DFT results

transition-state theory on rev-vdW-DF2//r²SCAN+rVV10 predicts that the reaction O-H* + Mo(C6H6)2 → O-Mo(C6H6)(C6H6·H)* on methyl-terminated amorphous SiO2 with residual OH (2.8 Si-CH3 and 1.4 OH per nm²), a model of SiOCH (1.45 nm² cell, gas at 10 Pa) (remark: this method missed its lab check on sticking probabilities; a lower path may exist; one patch of a glass that a learned potential made; the slab may have a lower form) has an Arrhenius activation energy for reaction from the adsorbed state (250 °C) of 1.32 eV, a base-10 logarithm of the unimolecular rate constant from the adsorbed state in s⁻¹ at 250 °C of -0.6 and a lg(k_rev/s⁻¹), T = 250 °C of 3.2.